Calculated properties

compound & space group & system & theory & remark & result \\
\hline
amorphous In-Ga mixed oxide with a molar In-to-Ga ratio of 1:2 & - & H atom (neighbours In at 1.90 Å (which has 6 O), In at 1.98 Å (4 O), In at 2.45 Å (5 O); nearest O at 2.39 and 2.57 Å) at an O vacancy holding one H (charge +1; as H on metal; the missing O was bonded to 4 In; nearest metals In at 2.1 Å, In at 2.2 Å, In at 2.3 Å, Ga at 3.3 Å and In at 3.6 Å) & DFT (r2SCAN) & such values missed their lab check, which had only other elements; a learned potential made the glass & quadrupole coupling C_Q of ²H 0.050 MHz; field-gradient asymmetry η 0.20 \\
Ga$_2$O$_3$ in the amorphous phase & - & O atom (bonded to 3 Ga; 2.49 Å from the defect) at interstitial H (charge -1; as H on metal; nearest metals Ga at 1.6 Å, Ga at 2.1 Å, Ga at 2.8 Å, Ga at 2.8 Å and Ga at 3.5 Å) & DFT (r2SCAN) & not checked against measurements; a learned potential made the glass; usually not the lowest form at this charge; without the cell's charged background, about 0.2 eV higher per unit of positive charge; with the core hole its sign may differ & initial-state O 1s binding-energy shift (relative to its element's mean in the defect-free film) -0.31 eV; initial-state O 1s binding-energy shift (relative to the same atom without the defect) -0.26 eV \\
bare Rh(111) & - & Si atom (in H3NSi3; bonded to H and N, and to 3 Rh of the surface; one of 3 alike) of reacted trisilylamine (split into H3NSi3 (on Rh) and 6 × H (on Rh)), coverage 1.01 per nm² & r2SCAN+rVV10 & other products may be lower & bond length Si-H 1.49 Å; bond length Si-N 1.81 Å; shortest bond length Si-Rh (to the surface) 2.30 Å; longest bond length Si-Rh (to the surface) 2.61 Å; height above the adsorbate-free surface's top heavy atom 1.9 Å \\
gas-phase reaction Zr(NMe2) → Zr + NMe2 & - & - & PBE0-D3(BJ) & not checked against measurements; a ground state's spin is unsure; spin-orbit coupling is treated only roughly & bond dissociation enthalpy at 298 K 334.9 kJ/mol; reaction entropy at 298 K and 1 bar 132 J/(mol K) \\
isolated neutral Kr–Sn atom pair & - & lowest electronic state found, relative to the separate atoms & scalar-relativistic r2SCAN & not checked against measurements & interaction energy (1.3 Å apart) 67.66 eV; interaction energy (1.4 Å apart) 46.98 eV; interaction energy (1.5 Å apart) 32.68 eV; interaction energy (1.6 Å apart) 22.72 eV; interaction energy (1.8 Å apart) 10.94 eV; interaction energy (2 Å apart) 5.201 eV \\
(0001) face of alpha-quartz SiO$_2$ bearing 9.7 geminal silanols per square nanometer & - & etch step (*O)Si(OH)3 + H2O(g) + NH3(g) → *OH + NH3(g) + Si(OH)4(g) (H2O breaking the last Si-O back bond, with NH3 as the proton's relay; once the site has reacted with 1 H2O), 1.44 nm² cell & r2SCAN+rVV10 & other bonds change too & zero-point correction to the reaction energy (from the separated reactants to the separated products) 0.02 eV \\
amorphous phase of In-Ga-Zn-O with 4:2:3 cation stoichiometry & - & O atom (bonded to 2 Ga and 1 Zn; 2.55 Å from the defect) at an O vacancy holding one H (charge +1; as H on metal; the missing O was bonded to 2 In and 1 Ga; nearest metals Ga at 1.7 Å, In at 2.2 Å, In at 2.3 Å, Zn at 2.7 Å and Zn at 3.5 Å) & LAK on r2SCAN geometries & such values missed their lab check; a learned potential made the glass & quadrupole coupling C_Q of ¹⁷O 3.34 MHz \\
gaseous tetraethylgermane (GeEt4) & - & Ge atom (bonded to 4 C), isolated molecule & r2SCAN on r2SCAN+rVV10 geometries & - & Bader charge of Ge (ground state) 1.48 e; Bader charge of Ge (with the core hole, counting its charge) 1.37 e \\
vacuum-separated ZrO$_2$ (011) slab containing 8 cation layers and constructed from the monoclinic structure (space group P21/c) & - & with 1 HCl taken up on each face per 38 Å² cell & r2SCAN+rVV10 & not checked against measurements & surface stress along the cell's 5.13 Å edge (positive if tensile) -1.73 N/m; surface stress perpendicular to the cell's 5.13 Å edge (positive if tensile) 1.69 N/m; magnitude of the shear surface stress along the cell's 5.13 Å edge 0.15 N/m \\
amorphous In-Zn mixed oxide with a molar In-to-Zn ratio of 1:1 & - & In atom (bonded to 6 O; 3.96 Å from the defect) at an O vacancy (charge 0; the missing O was bonded to 2 In and 2 Zn; nearest metals Zn at 1.6 Å, In at 2.0 Å, Zn at 2.1 Å, In at 2.3 Å and Zn at 3.4 Å) & HSE06 on r2SCAN geometries & such values missed their lab check, which had only other elements; a learned potential made the glass; it may ionize in a larger cell & quadrupole coupling C_Q of ¹¹⁵In -162 MHz \\
amorphous Ga-Zn mixed oxide with a molar Ga-to-Zn ratio of 1:5 & - & O atom (bonded to 4 Zn; 3.99 Å from the defect) at interstitial H (charge -1; as a hydroxyl; nearest metals Zn at 2.4 Å, Zn at 2.4 Å, Zn at 2.6 Å, Zn at 2.6 Å and Zn at 3.3 Å) & HSE06 on r2SCAN geometries & such values missed their lab check; a learned potential made the glass; it may ionize in a larger cell; metals trap two of the electrons, and in HSE06 such forms are almost never as stable as charge +1; includes a lasting rearrangement of the glass & quadrupole coupling C_Q of ¹⁷O 3.01 MHz \\
aqueous [Ga(HCO$_3$)(OH)(H$_2$O)$_4$]⁺ ion & - & octahedral, singlet, ligand bound by 1 O, protonated at O; ligand, in any protonation state: carbonate & B3LYP-D4/C-PCM with 12 explicit outer waters & - & mean bond length from Ga to the ligand's O 1.994 Å; mean bond length from Ga to hydroxide 1.915 Å; mean bond length from Ga to water 2.038 Å; number of hydrogen bonds donated to the outer waters 9; number of hydrogen bonds accepted from the outer waters 5 \\
CHF$_2$OCH$_3$⁺ → H⁺ + CH$_3$OCF$_2$ in the gas phase & - & parent molecule: difluoromethyl methyl ether & ωB97M-V//ωB97X-D3(BJ) & not checked against measurements & dissociation energy at 0 K 6.90 eV \\
CHCOH/Ru(0001) adsorption system & - & - & rev-vdW-DF2 & this method missed its lab check & adsorption energy (negative if bound) -3.66 eV; formation energy (against CH4(g), H2O(g) and H2(g)) 1.83 eV \\
TlTe & I4/mcm & r2SCAN structure & r2SCAN + Boltzmann transport with a constant mean free path & this method missed its lab check; without dispersion, so weakly bound layers or chains may lie too far apart; a component's sign depends on the scattering that is assumed; so anisotropic that a polycrystal's value can lie far from the mean & ordinary weak-field Hall coefficient at 295 K (negative if electron-like) (field along a) 20.2 ×10⁻¹⁰ m³/C; ordinary weak-field Hall coefficient at 295 K (negative if electron-like) (field along c) 28.1 ×10⁻¹⁰ m³/C; ordinary weak-field Hall coefficient at 295 K (negative if electron-like) (averaged over directions) 22.9 ×10⁻¹⁰ m³/C \\
hydroxylated α-Al2O3(0001), with 15.3 bridging OH per nm² & - & O atom (in C2H7OSi; bonded to H and Si; accepting an H bond from O, donating an H bond to O) of the adsorbed product of the step O-SiMe2(NMe2)* + H2O → O-SiMe2(OH)* + HNMe2 (earlier: SiMe2(NMe2)2 binds at O-H and loses NMe2 as HNMe2), coverage 0.73 per nm² & HSE06 ΔSCF on r2SCAN+rVV10 geometries & its lab check passed, but had no case like this; the product may have lower forms & core-level O 1s binding energy (from the vacuum level of the adsorbate-free surface, calibrated to one measured line) 536.06 eV; core-level O 1s binding-energy shift (relative to the substrate's own line) 1.90 eV \\